Computed values

[r2SCAN+rVV10] Cd4ZnBe3S8 [P-4]: ρ = 4.23 g/cm³, decomposition energy (negative if stable) = 28 meV per atom, cohesive energy Ec = 3.66 eV per atom
[DFT-r2SCAN] manganese ditelluride [Pnnm]: ρ = 6.00 g/cm³, decomposition energy (negative if stable) = 26 meV per atom, density of states at the Fermi level = 0.16 per eV per atom; vs experiment: MnTe2 (Pa-3): density 6.15 g/cm³ (from lattice constant)
[DFT-r2SCAN] AuInTe2 [P-4m2]: ρ = 7.05 g/cm³, decomposition energy (negative if stable) = 44 meV per atom, cohesive energy Ec = 2.88 eV per atom, density of states at the Fermi level = 0.01 per eV per atom
[DFT-r2SCAN] Cs2Ba4NiZn4Si29 [I-4]: ρ = 3.79 g/cm³, decomposition energy (negative if stable) = 37 meV per atom, cohesive energy Ec = 4.07 eV per atom, density of states at the Fermi level = 0.20 per eV per atom
[r2SCAN+rVV10] NaPtGa2 [Pnma]: ρ = 8.19 g/cm³, decomposition energy (negative if stable) = -10 meV per atom, cohesive energy Ec = 3.84 eV per atom, density of states at the Fermi level = 0.22 per eV per atom
[r2SCAN+rVV10] galena (PbS) [Fm-3m]: ρ = 7.58 g/cm³, cohesive energy Ec = 3.76 eV per atom; vs experiment: density 7.5 g/cm³ (cubic), cohesive energy 574.2 kJ/mol (298.15 K, atomisation enthalpy at 298 K)
[DFT-r2SCAN] PdBi3 [Im-3]: ρ = 10.09 g/cm³, decomposition energy (negative if stable) = 26 meV per atom, cohesive energy Ec = 2.87 eV per atom, density of states at the Fermi level = 0.50 per eV per atom
[DFT-r2SCAN] SiC [Cmc21]: ρ = 3.19 g/cm³, decomposition energy (negative if stable) = 36 meV per atom, cohesive energy Ec = 6.41 eV per atom; vs experiment: SiC (alpha, P63mc): density 3.15 g/cm³ (single crystal); SiC (zincblende, F-43m): cohesive energy 6.15 eV per atom
[DFT-r2SCAN] CsRbSn2I6 [Pmc21]: ρ = 4.32 g/cm³, decomposition energy (negative if stable) = 7 meV per atom, cohesive energy Ec = 2.59 eV per atom
[r2SCAN+rVV10] HgZn4Te3Se2 [P1]: ρ = 6.19 g/cm³, decomposition energy (negative if stable) = 31 meV per atom, cohesive energy Ec = 2.57 eV per atom
[DFT-r2SCAN] Sc2Bi2N [P-3m1]: ρ = 7.82 g/cm³, cohesive energy Ec = 4.56 eV per atom, density of states at the Fermi level = 0.296 per eV per atom
[r2SCAN+U] 2H-barium nickelate: ρ = 6.13 g/cm³, decomposition energy (negative if stable) = -70 meV per atom
[DFT-r2SCAN] germanium arsenide [Cmc21]: ρ = 4.67 g/cm³, cohesive energy Ec = 3.43 eV per atom; vs experiment: GeAs (tetragonal high-pressure phase (distorted NaCl), quenched, I4mm): density 6.1 g/cm³ (X-ray density)
[DFT-r2SCAN] VCuSi [P4/nmm]: ρ = 6.30 g/cm³, cohesive energy Ec = 4.73 eV per atom, density of states at the Fermi level = 0.192 per eV per atom
[DFT-r2SCAN] FeBe [Pm-3m], non-spin-polarized: ρ = 6.22 g/cm³, cohesive energy Ec = 3.96 eV per atom, density of states at the Fermi level = 1.577 per eV per atom
[DFT-HSE06] Tb2GaAlO6 [P21/c]: ρ = 7.98 g/cm³, decomposition energy (negative if stable) = 23 meV per atom